At the HISS level, the (100) surface of VCoNi2Si5 in Imm2 (7.6 Å film) shows a work function of 4.52 eV.